First-principles data

HBr on alpha-Al2O3(1-102) bearing 4.1 singly coordinated OH and 4.1 bridging OH per nm², coverage 0.82 per nm², reacted: split into Br (on Al) and H (on O), 1 Br-H bond opened / rev-vdW-DF2//r²SCAN+rVV10 (remark: not checked against measurements; other products may be lower) / energy change on reactive adsorption of the gas-phase molecule (negative if exothermic) -1.86 eV
subsurface interstitial H under the Al-terminated NiAl(100) surface, the most weakly bound atom of an adsorbed layer of 10.6 H atoms/nm² (7 per cell), with the others left on the surface, most stable site 2.15 to 4.3 Å deep / RPBE on rescaled rev-vdW-DF2 geometries (remark: the same calculation in rev-vdW-DF2 missed its lab check on pure metals) / energy relative to adsorbed H 0.87 eV
amorphous 5:1:6 indium-gallium-zinc oxide, O atom (bonded to 2 In and 1 Zn at 1.94 to 2.11 Å), defect-free, quenched sample 6 / DFT-r2SCAN (remark: such values missed their lab check; a learned potential made the glass) / ¹⁷O QCC (C_Q) 4.17 MHz / asymmetry parameter η of the electric field gradient tensor 0.70
bare (100) face of Si with tilted dimers in p(2×2) periodicity, one impact of a neutral 25 eV C atom, incident along the normal, on a line that passes 1.79 Å from Si at the top and 0.84 Å from Si 1.4 Å below the top, slab at 0 K, depths below the host's highest atom, negative above it / r²SCAN molecular dynamics (remark: one trajectory, not a mean) / change in potential energy ΔU at t = 0.4 fs -0.31 eV / change in potential energy ΔU at t = 3.6 fs -0.72 eV / change in potential energy ΔU at t = 6.6 fs -1.46 eV / change in potential energy ΔU at t = 9.7 fs -2.56 eV / change in potential energy ΔU at t = 12.6 fs -3.64 eV / change in potential energy ΔU at t = 15.6 fs -2.39 eV
CH3 adsorbed on CH2CHCH2-precovered Rh(211) with 2.8 CH2CHCH2 per nm², 1.07 nm² cell / r²SCAN+rVV10//rev-vdW-DF2 (remark: the same calculation in rev-vdW-DF2 missed its lab check on clean surfaces; the slab's lower magnetic state isn't used) / E_ads (negative if bound) -1.99 eV / adsorption energy difference from the bare surface (positive if weaker) 0.41 eV
nitrogen vacancy near the a-Al2O3/a-Si3N4 interface, 4.1 Å into the amorphous Si3N4 from interface 2, at a site bonded to 2 Si / DFT-HSE06 (remark: one site in one model) / net spin moment, q = 0 1 μ_B / R_min(Si-Si) across the vacancy (charge 0) 2.50 Å / maximum on-site spin moment from Hirshfeld partitioning, on Si, charge state 0 0.54 μ_B
gas-phase protolysis WHCp2I + HI → WCp2I2 + H2 / ωB97M-V//ωB97X-D3(BJ) / Eckart-barrier tunneling enhancement factor at the highest saddle point at 100 °C 1.2 / Eckart-barrier tunneling enhancement factor at the highest saddle point at 200 °C 1.1 / Eckart-barrier tunneling enhancement factor at the highest saddle point at 300 °C 1.1 / Eckart-barrier tunneling enhancement factor at the highest saddle point at 400 °C 1.1
scission by aqueous OH⁻ of the W–N bond in a WO2(OH)-NHWO2OH cluster modeling the oxidized surface of tungsten nitride, 3 further explicit waters, etchant at 1 mol/L, hydrolysis / ωB97M-V/C-PCM//B3LYP-D4 (remark: this method missed its lab check; the metal has fewer neighbors than in many solids, so may react far more easily than its film; the metal may hold too few waters; ωB97M-V's barriers on metals are below measured ones; forms with a further bridge, which can be much lower, were left out) / Δ‡G at 25 °C (greatest increase from the reactants or any preceding local minimum) 10.6 kJ mol⁻¹ / log10 of the Eyring rate constant per bond (s⁻¹) at 25 °C and 1 M etchant 10.9
clean GaN(10-10), surface Ga atom (bonded to 3 N, and to O of the adsorbate; 0.1 Å below the adsorbate-free surface's top heavy atom) beside intact adsorbed hexafluoroacetylacetone (enol), coverage 1.01 per nm² / r²SCAN ΔSCF on r²SCAN+rVV10 geometries (remark: its lab check passed, but had no case like this; at best metastable, as a reacted form is lower) / Ga 2p3/2 chemical shift referenced to the substrate's own Ga 2p3/2 line 0.45 eV / initial-state contribution to the Ga 2p3/2 core-level shift relative to the substrate peak 0.19 eV / Ga 2p3/2 final-state shift vs. the substrate line 0.26 eV
first-order saddle point on the gas-phase ligand-exchange pathway from MoO2Br2 + Ga(CH3)3 to MoO2(CH3)Br + Ga(CH3)2Br, singlet path / ωB97X-D3(BJ) / incipient Ga–Br bond distance 4.00 Å / Mayer bond order of the forming Ga-Br bond 0.00
t-phase ZrO2 (P42/nmc) with 6.25% Ag (cation-site basis) and 4.69% compensating O vacancies (O-site basis), stress-free, one quasi-random Zr30Ag2O61 cell / DFT-PBEsol (remark: the same calculation in r2SCAN+rVV10 missed its lab check) / total energy relative to monoclinic 22.0 meV per formula unit
reactant complex of the gas-phase abstraction Ti(CH3CH(CH3)O)4 + CH3 → Ti(CH3CH(CH2)O)(CH3CH(CH3)O)3 + CH4, doublet / PBE0-D3(BJ)//ωB97X-D3(BJ) (remark: not checked against measurements) / enthalpy at 298 K with respect to the infinitely separated reactants -6.8 kJ mol⁻¹
N2TaTi [I41/amd], H bound to the Ti vacancy, H next to 1 N, host N displaced off the lattice sites / DFT-r2SCAN (remark: the real crystal is probably full of vacancies, unlike this ideal one) / Bader charge on H 0.42 e / volume of the H atom's Bader basin 2.2 Å3
a 4-atom Bi cluster on bare Ge(100), with buckled dimers (p(2×2)), lowest form found, unreacted with the surface / rev-vdW-DF2 (remark: the same calculation in r2SCAN+rVV10 missed its lab check) / energy released per atom on forming the adsorbed cluster from free gas-phase atoms (positive if exothermic) 3.05 eV / splitting energy into 2-atom + 2-atom adsorbed clusters 0.12 eV
MgO [Fm-3m], Sn on Mg's site, net spin 1 μB at charge +1 and 0 μB at charge 0 / HISS (remark: one charge is never the lowest (negative U)) / ΔQ (+1/0) 1.28 amu^½ Å / largest single-atom relaxation between charge states +1 and 0 0.12 Å
amorphous In-Ga oxide (In:Ga = 1:5), O atom (neighbours Ga at 1.89 Å (which has 4 O), Ga at 1.95 Å (5 O), Ga at 2.13 Å (5 O), In at 2.64 Å (6 O); 1.8 Å from the defect) at an O vacancy (charge +2; the missing O was bonded to 3 Ga; nearest metals Ga at 1.9 Å, Ga at 1.9 Å, Ga at 2.0 Å, Ga at 3.5 Å and Ga at 3.6 Å) / DFT-r2SCAN (remark: not checked against measurements; a learned potential made the glass; without the cell's charged background, about 0.2 eV higher per unit of positive charge; with the core hole its sign may differ) / initial-state O 1s binding energy relative to the average for oxygen in the defect-free film 0.66 eV / O 1s BE shift (initial state only, same atom, defective minus pristine) 0.93 eV
CoCl adsorbed on Si-terminated CoSi2(111) precovered with 5.4 CH3 per nm², 1.12 nm² cell / rev-vdW-DF2 (remark: this method missed its lab check on clean surfaces; the surface itself rearranges) / formation energy referenced to solid Co and gas-phase HCl and H2 -1.41 eV / adsorption energy difference from the bare surface (positive if weaker) -0.25 eV
first transition state in the aqueous cleavage of the Si-Si bond of SiH(OH)-SiH2 in the ring SiH(OH)(SiH2)5 (a cluster model of amorphous silicon) by OH⁻, 3 further explicit waters, etchant at 1 mol/L, associative path; at this point: Si-O forms / ωB97M-V/SMD//B3LYP-D4 / Si-Si Wiberg bond order (bond to the leaving group) 0.95 / net atomic charge of the silicon centre from intrinsic atomic orbitals 0.74 e / q_IAO(leaving Si) 0.18 e / bond order (Wiberg) of the nascent Si–O bond 0.17
supported Mo_2 cluster on bare IrO2(110) / r²SCAN+rVV10 (remark: the thin slab distorts; this method missed its lab check; reactions weren't searched for, so a lower one may exist) / energy of the configuration with broken surface bonds relative to the lowest-energy intact one -1.76 eV
N2H4 adsorbed on Ir(111) precovered with 2.5 Me-amd per nm², 1.61 nm² cell, Me-amd: N,N'-dimethylacetamidinate / rev-vdW-DF2 (remark: this method missed its lab check on clean surfaces; the clean surface's cell may differ in width) / adsorption energy difference from the bare surface (positive if weaker) 0.45 eV
N in-diffusion at Al-terminated Al3Ti(110), the most weakly bound atom of an adsorbed layer of 5.7 N atoms/nm² (4 per cell), with the others left on the surface, from its most stable site on the surface to that up to 2.15 Å deep / r²SCAN+rVV10 on rescaled rev-vdW-DF2 geometries (remark: not checked against measurements) / overall energy barrier without zero-point correction 0.49 eV
SrZrO3 perovskite with 2 Nb on Zr sites and 1 strontium vacancy per 8 f.u., lowest arrangement found, stress-free, space group P1, pseudocubic axes a ≤ b ≤ c / DFT (LDA) (remark: the same calculation in r2SCAN+rVV10 missed its lab check; the cell is polar, so this may be a frozen ferroelectric's response) / soft-mode frequency ωs in the a direction 85 cm-1 / b-axis soft-mode frequency 217 cm-1 / soft-mode frequency (E ∥ c) 194 cm-1 / soft-mode dielectric strength normalised to the sum over all polar phonons (E ∥ a) 0.11 / relative weight of the soft mode in the phonon part of the permittivity (E ∥ b) 0.18 / fractional soft-mode contribution to ε_ion along c 0.11
ordered Hf0.5Zr0.5O2 [Pc], Sc(Hf)–V(O) center, polar orthorhombic phase, Hf and Zr in alternate (001) planes, charge 0, spin 1/2, on the O site with 2 Hf and 1 Zr at a mean 2.11 Å, about C1 symmetry, nucleus: Zr with 7 O at 2.04 to 2.28 Å, 3.54 Å from the atom with the most spin / DFT-HSE06 (remark: the isotropic part is numerically unsure by about 3 MHz; the isotropic part lacks core polarization) / ⁹¹Zr hyperfine interaction tensor eigenvalue closest to zero -10.7 MHz / A(⁹¹Zr) principal value (middle in magnitude) -11.5 MHz / largest-magnitude principal value of the ⁹¹Zr hyperfine tensor -12.7 MHz
rutile TiO2 with 2 In_Ti and 1 V_O per 24-f.u. cell, lowest arrangement found, stress-free, space group P1, the ideal rutile cell's axes a ≤ b / DFT-PBEsol (remark: not checked against measurements; the rutile cell can't hold a distortion that may lower it; the cell is polar, so this may be a frozen ferroelectric's response; undoped rutile TiO2 comes out much too soft; includes local shifts around the defects) / ionic polarization calculated from formal charges 3.0 μC/cm²
MoOCl4 adsorbed on the I-precovered (5.6 nm⁻²), Si-terminated (112) surface of tetragonal MoSi2, 1.24 nm² cell / rev-vdW-DF2 (remark: this method missed its lab check on clean surfaces; the surface itself rearranges; the layer rearranges into a higher form than its reference, and a lower one may exist; it may split as it lands; the search may have missed a lower arrangement of the layer; it binds differently on the clean surface) / adsorption energy difference from the bare surface (positive if weaker) 1.55 eV
β-Si3N4(0001) covered with NH2 (6.0 nm⁻²) and NH (6.0 nm⁻²), band of the rock of BH2 bonded to B and N (one mode per cell) at the reacting site after the step N-H* + B2H6 → N-B2H5* + H2, 1.5 nm² cell / rev-vdW-DF2 (remark: not checked against measurements; the product may have lower forms) / surface-normal component of the infrared intensity per cell 0.6 km/mol
aqueous PAA/HF oxidation of the edge SiH(OH)-Si bond on an H-terminated Si10 cage representing Si(100), 3 further explicit waters, etchant at 1 mol/L, its parts already together, an alternative to the lowest path found, multistep oxidation / r²SCAN-D4/SMD//B3LYP-D4 (remark: this method missed its lab check) / Δ‡G at 25 °C (greatest increase from the reactants or any preceding local minimum) 53.4 kJ mol⁻¹
zinc blende indium phosphide [F-43m], Ru(In), net spin 1 μB at charge 0 and 2 μB at charge -1 / DD-r²SCAN (remark: such values missed their lab check) / 0 K emission peak width (FWHM) for capture of a VBM hole by the -1 charge state 0.14 eV
amorphous In-Ga oxide (In:Ga = 2:1), In atom (neighbours O at 2.05, 2.08, 2.16, 2.27 and 2.29 Å; nearest metal Ga at 3.00 Å), defect-free, quenched sample 8 / HSE06 ΔSCF on r²SCAN geometries (remark: not checked against measurements; a learned potential made the glass) / EB(In 3d) − ⟨EB(In 3d, defect-free film)⟩ 0.35 eV
gas-phase ion-pair formation e⁻ + CoCp(NCMe) → Co(NCMe)⁺ + Cp⁻ + e⁻, NCMe: acetonitrile / PBE0-D3(BJ)//ωB97X-D3(BJ) (remark: not checked against measurements; a ground state's spin is unsure) / thermochemical threshold at 0 K 7.58 eV
gas-phase reaction SiH(CH3)3 + PH3 → CH3SiH(CH3)PH2 + CH4 / r²SCAN-D4//ωB97X-D3(BJ) / enthalpy change from reactants to products at 298 K -25.6 kJ mol⁻¹
CH2CC on the Al-terminated (10-11) surface of Ni2Al3 / rev-vdW-DF2 / sum of net atomic Bader charges over the adsorbate -2.73 e / Δφ on adsorption at 1.21 nm² per adsorbate 0.16 eV / highest harmonic vibrational frequency of the adsorbate 3051 cm-1